First-principles data

- BaPdGaSn in R3m: r2SCAN meta-GGA energy width ΔE of the hyperbolic window 0.00 eV, average interband ε₂ between 800 and 2500 nm 19
- Ag2 Ba1 Ga1 Zn1 in No. 44: r2SCAN meta-GGA energy width ΔE of the hyperbolic window 0.00 eV, average interband ε₂ between 800 and 2500 nm 40
- Au1 Bi1 C2 Zr4 in No. 187: r2SCAN meta-GGA energy width ΔE of the hyperbolic window 0.00 eV, average interband ε₂ between 800 and 2500 nm 42
- Ba1 In1 Ru1 Zn2 in No. 123: r2SCAN meta-GGA energy width ΔE of the hyperbolic window 0.00 eV, average interband ε₂ between 800 and 2500 nm 6.6
- YAu4In in P4/mmm: r2SCAN meta-GGA energy width ΔE of the hyperbolic window 0.00 eV, average interband ε₂ between 800 and 2500 nm 46
- Ca2 In1 Rh2 in No. 15: r2SCAN meta-GGA energy width ΔE of the hyperbolic window 0.00 eV, average interband ε₂ between 800 and 2500 nm 29
- Ag1 Ca6 Ga5 in No. 65: r2SCAN meta-GGA energy width ΔE of the hyperbolic window 0.00 eV, average interband ε₂ between 800 and 2500 nm 23
- Ag2 Ga1 La2 in No. 12: r2SCAN meta-GGA energy width ΔE of the hyperbolic window 0.00 eV, average interband ε₂ between 800 and 2500 nm 40
- Al1 Ga3 in No. 65: r2SCAN meta-GGA energy width ΔE of the hyperbolic window 0.00 eV, average interband ε₂ between 800 and 2500 nm 98
- LaAgAl3 in I4mm: r2SCAN meta-GGA energy width ΔE of the hyperbolic window 0.00 eV, average interband ε₂ between 800 and 2500 nm 37
- La1 Pt1 Rh1 in No. 74: r2SCAN meta-GGA energy width ΔE of the hyperbolic window 0.00 eV, average interband ε₂ between 800 and 2500 nm 36
- Ca1 Pd3 Sb2 in No. 12: r2SCAN meta-GGA energy width ΔE of the hyperbolic window 0.00 eV, average interband ε₂ between 800 and 2500 nm 35
- Ag4 In3 Sn1 in No. 25: r2SCAN meta-GGA energy width ΔE of the hyperbolic window 0.00 eV, average interband ε₂ between 800 and 2500 nm 62
- Fe2 Mn1 Zn1 in No. 123: r2SCAN meta-GGA energy width ΔE of the hyperbolic window 0.00 eV, average interband ε₂ between 800 and 2500 nm 26
- Ca8 Mg1 Pd2 in No. 12: r2SCAN meta-GGA energy width ΔE of the hyperbolic window 0.00 eV, average interband ε₂ between 800 and 2500 nm 36
- Ga2 In1 Sn2 in No. 139: r2SCAN meta-GGA energy width ΔE of the hyperbolic window 0.00 eV, average interband ε₂ between 800 and 2500 nm 57